Calculations on a C atom (in C12H33HfN4; bonded to 2 H, N and C; C-N 1.48 Å, C-C 1.51 Å) of reacted Hf(NEtMe)4 (turned into C12H33HfN4 (with H from the slab, on O)) on a-HfO2 functionalized with OH at 6.7 groups/nm² (coverage 0.42 per nm²) with HSE06 ΔSCF on r²SCAN+rVV10 geometries (remark: its lab check passed, but had no case like this; one small patch, and a learned potential made the glass; other products may be lower) yield an EB(C 1s) (adsorbate-free surface E_vac = 0, calibrated to one experimental line) of 290.46 eV. With PBEsol ΔSCF on r²SCAN+rVV10 geometries, we obtain for a C atom (bonded to 2 C and 2 Co) of intact adsorbed dicobalt hexacarbonyl tert-butylacetylene on clean cubic TaN(100) in a distorted geometry (coverage 0.65 per nm²) (remark: its lab check passed, but had no case like this; the thin slab distorts; the surface is metastable, as it has a lower form; a lower magnetic state wasn't used; partly dissociated, with a bond stretched by over 18%; the slab is probably too thin, so it may be 0.4 eV off) a C 1s core-level binding energy relative to EF (calibrated against one experimental peak) of 283.85 eV. With PBEsol ΔSCF on r²SCAN+rVV10 geometries, we obtain for a C atom (in C2H4Ga; bonded to 2 H, C and Ga; one of 2 alike) of the adsorbed product of the step O-GaEt2* → O-Ga(CH2CH2)* + C2H6 (earlier: GaEt3 binds at O-H and loses Et as C2H6) on α-cristobalite SiO2 (101) with silanol number αOH = 4.9 nm⁻² (single silanols) (coverage 0.61 per nm²) (remark: its lab check passed, but had no case like this; the product may have lower forms) an EB(C 1s) (adsorbate-free surface E_vac = 0, calibrated to one experimental line) of 289.12 eV. Calculations on a C atom (bonded to 2 F and C, and to N of the surface) of intact adsorbed hexafluorobutadiene on clean AlN(10-10) surface (coverage 1.08 per nm²) with r²SCAN ΔSCF on r²SCAN+rVV10 geometries (remark: its lab check passed, but had no case like this; at best metastable, as a reacted form is lower) yield an EB(C 1s) (adsorbate-free surface E_vac = 0, calibrated to one experimental line) of 294.89 eV. Calculations on a C atom (bonded to 3 H and C; one of 2 alike) of intact adsorbed SiH3(NEt2) on (2×2)-O_hcp/Ru(0001) at θ_O = 0.25 (coverage 0.99 per nm²) with r²SCAN ΔSCF on r²SCAN+rVV10 geometries (remark: its lab check passed, but had no case like this; at best metastable, as a reacted form is lower; the hole is probably overscreened in this small cell) yield a C 1s core-level binding energy relative to EF (calibrated against one experimental peak) of 284.40 eV. Calculations on a C atom (bonded to 2 H, N and C; one of 4 alike) of intact adsorbed Hf(NEtMe)4 on amorphous InGaZnO4 with 6.9 OH per nm² (coverage 0.43 per nm²) with PBEsol ΔSCF on r²SCAN+rVV10 geometries (remark: its lab check passed, but had no case like this; one small patch, and a learned potential made the glass; the surface is metastable, as it has a lower form; at best metastable, as a reacted form is lower) yield an EB(C 1s) (adsorbate-free surface E_vac = 0, calibrated to one experimental line) of 290.20 eV. With r²SCAN ΔSCF on r²SCAN+rVV10 geometries, we obtain for a C atom (in C2H6NSi; bonded to 3 H and N; one of 2 alike) of reacted SiH3(NMe2) (split into C2H6NSi (on Mo) and 3 × H (on Mo)) on bare Mo(110) slab (coverage 0.89 per nm²) (remark: its lab check passed, but had no case like this; other products may be lower; the hole is probably overscreened in this small cell; a charge-transfer final state, so the main line may lie higher) a C 1s core-level binding energy relative to EF (calibrated against one experimental peak) of 285.81 eV. With r²SCAN ΔSCF on r²SCAN+rVV10 geometries, we obtain for a C atom (bonded to 2 H, C and Zn, and to Zr of the surface) of intact adsorbed ZnEt2 on clean m-ZrO2(-111) (coverage 0.75 per nm²) (remark: its lab check passed, but had no case like this) an EB(C 1s) (adsorbate-free surface E_vac = 0, calibrated to one experimental line) of 288.52 eV. Calculations on a C atom (bonded to 3 H and N; C-N 1.48 Å; one of 2 alike) of intact adsorbed Ta(NMe2)5 on bare NiSi (010) substrate (Pnma axes, b < a, c) (coverage 0.44 per nm²) with PBEsol ΔSCF on r²SCAN+rVV10 geometries (remark: its lab check passed, but had no case like this; the thin slab distorts; the surface is metastable, as it has a lower form; at best metastable, as a reacted form is lower) yield a C 1s core-level binding energy relative to EF (calibrated against one experimental peak) of 285.52 eV. With HSE06 ΔSCF on r²SCAN+rVV10 geometries, we obtain for a C atom (in C3H9Si; bonded to 3 H and Si; one of 3 alike) of reacted SiMe3Cl (split into C3H9Si (on O) and Cl (on Al)) on hydroxylated α-Al2O3(1-102) substrate with 4.1 × 10¹⁴ terminal and 4.1 × 10¹⁴ bridging OH groups per cm² (coverage 0.82 per nm²) (remark: its lab check passed, but had no case like this; other products may be lower) an EB(C 1s) (adsorbate-free surface E_vac = 0, calibrated to one experimental line) of 289.50 eV. Calculations on a C atom (bonded to 2 H, O and C) of intact adsorbed EtOH on a-Si3N4 carrying 4.3 F and 4.3 NH per square nanometre (coverage 0.86 per nm²) with HSE06 ΔSCF on r²SCAN+rVV10 geometries (remark: its lab check passed, but had no case like this; one small patch, and a learned potential made the glass; the surface is metastable, as it has a lower form) yield an EB(C 1s) (adsorbate-free surface E_vac = 0, calibrated to one experimental line) of 292.28 eV. With PBEsol ΔSCF on r²SCAN+rVV10 geometries, we obtain for a C atom (bonded to O and 2 C, and to 2 Ta of the surface) of intact adsorbed acetylacetone (enol) on bare Ta(110) slab (coverage 0.81 per nm²) (remark: its lab check passed, but had no case like this) a C 1s core-level binding energy relative to EF (calibrated against one experimental peak) of 285.93 eV. With r²SCAN ΔSCF on r²SCAN+rVV10 geometries, we obtain for a C atom (in C4H10Al; bonded to 3 H and C; C-C 1.53 Å) of the adsorbed product of the step O-H* + AlEt3 → O-AlEt2* + C2H6 on a-Ta2O5 functionalized with OH at 4.7 groups/nm² (coverage 0.79 per nm²) (remark: its lab check passed, but had no case like this; one small patch, and a learned potential made the glass; the surface is metastable, as it has a lower form; the product may have lower forms) an EB(C 1s) (adsorbate-free surface E_vac = 0, calibrated to one experimental line) of 289.18 eV. With r²SCAN ΔSCF on r²SCAN+rVV10 geometries, we obtain for a C atom (bonded to 2 C and O) of intact adsorbed hexafluoroacetylacetone (enol) on clean Ge(100)-p(2×2) with buckled dimers (coverage 0.78 per nm²) (remark: its lab check passed, but had no case like this; less sure, as electrons probably drifted into a level that the hole pulls down) an EB(C 1s) (adsorbate-free surface E_vac = 0, calibrated to one experimental line) of 290.92 eV. With HSE06 ΔSCF on r²SCAN+rVV10 geometries, we obtain for a C atom (in C2H5O; bonded to 3 H and C) of reacted Si(OEt)4 (split into C6H15FO3Si (with F from the slab, with no bond to the surface) and C2H5O (on Si)) on Si(100)-(2×1), with one F on each dimer atom (coverage 0.85 per nm²) (remark: its lab check passed, but had no case like this; other products may be lower) an EB(C 1s) (adsorbate-free surface E_vac = 0, calibrated to one experimental line) of 290.09 eV. Calculations on a C atom (in C6H18N3Ti; bonded to 3 H and N; one of 6 alike) of the adsorbed product of the step Ti(NMe2)4 → Ti(NMe2)3* + NMe2* on bare GaAs(110) (coverage 0.74 per nm²) with PBEsol ΔSCF on r²SCAN+rVV10 geometries (remark: its lab check passed, but had no case like this; the product may have lower forms) yield an EB(C 1s) (adsorbate-free surface E_vac = 0, calibrated to one experimental line) of 290.72 eV. With r²SCAN ΔSCF on r²SCAN+rVV10 geometries, we obtain for a C atom (bonded to 3 H and C; one of 4 alike) of intact adsorbed (di-sec-butylamino)silane on bare Cu(111) (coverage 1.14 per nm²) (remark: its lab check passed, but had no case like this; the hole is probably overscreened in this small cell) a C 1s core-level binding energy relative to EF (calibrated against one experimental peak) of 285.08 eV. With PBEsol ΔSCF on r²SCAN+rVV10 geometries, we obtain for a C atom (bonded to 3 H and C) of intact adsorbed EtCOOH on bare Co(0001) slab (coverage 1.19 per nm²) (remark: its lab check passed, but had no case like this; the hole is probably overscreened in this small cell) a C 1s core-level binding energy relative to EF (calibrated against one experimental peak) of 285.25 eV. Calculations on a C atom (bonded to O and 2 C; one of 2 alike) of intact adsorbed acetylacetone (enol) on bare zinc-blende ZnS(110) (coverage 0.82 per nm²) with r²SCAN ΔSCF on r²SCAN+rVV10 geometries (remark: its lab check passed, but had no case like this; less sure, as electrons probably drifted into a level that the hole pulls down) yield an EB(C 1s) (adsorbate-free surface E_vac = 0, calibrated to one experimental line) of 292.94 eV. Calculations on a C atom (in C7H9; bonded to 2 H and 2 C) of the adsorbed product of the step Ru(EtCp)2 → Ru(EtCp)* + EtCp* on (2×2)-O_fcc/Ir(111) at θ_O = 0.25 (coverage 0.98 per nm²) with r²SCAN ΔSCF on r²SCAN+rVV10 geometries (remark: its lab check passed, but had no case like this; the product may have lower forms) yield a C 1s core-level binding energy relative to EF (calibrated against one experimental peak) of 284.63 eV. With PBEsol ΔSCF on r²SCAN+rVV10 geometries, we obtain for a C atom (in C5H8N2; bonded to 2 N, and to O of the surface) of reacted 1,3-dimethylimidazol-2-ylidene (turned into C5H8N2O (with O from the slab, with no bond to the surface)) on clean Cu2O(111) surface (coverage 0.81 per nm²) (remark: its lab check passed, but had no case like this; another termination may be more stable; the surface is metastable, as it has a lower form; includes a rearrangement of the slab; other products may be lower; less sure, as electrons probably drifted into a level that the hole pulls down) an EB(C 1s) (adsorbate-free surface E_vac = 0, calibrated to one experimental line) of 293.58 eV. Calculations on a C atom (bonded to 3 H and N; one of 4 alike) of intact adsorbed SiMe2(NMe2)2 on clean anatase TiO2(101) surface (coverage 0.86 per nm²) with PBEsol ΔSCF on r²SCAN+rVV10 geometries (remark: its lab check passed, but had no case like this) yield an EB(C 1s) (adsorbate-free surface E_vac = 0, calibrated to one experimental line) of 290.77 eV. Calculations on a C atom (bonded to 3 H and N; one of 8 alike) of intact adsorbed Zr(NMe2)4 on bare (001) surface of C54-TiSi2 (coverage 0.64 per nm²) with r²SCAN ΔSCF on r²SCAN+rVV10 geometries (remark: its lab check passed, but had no case like this; the thin slab distorts; the surface is metastable, as it has a lower form; a bond of the surface opens) yield a C 1s core-level binding energy relative to EF (calibrated against one experimental peak) of 285.92 eV. With r²SCAN ΔSCF on r²SCAN+rVV10 geometries, we obtain for a C atom (in C4H9O; bonded to O and 3 C) of reacted tBuOH (split into C4H9O (on Si) and H (on Ge)) on hydrogen-passivated Si0.5Ge0.5(100)-2×1 surface (one H on each dimer atom) (coverage 0.82 per nm²) (remark: one random arrangement of the alloy; other products may be lower) an EB(C 1s) (adsorbate-free surface E_vac = 0, calibrated to one experimental line) of 291.35 eV.